## monoclinic Ga2CdZn2GeO8 (Cm, No. 8)
GGA-PBE results
energy relative to the composition-weighted average of Cd3Ga2GeO8 and Zn3Ga2GeO8 in their Cm forms: 19.58 meV/atom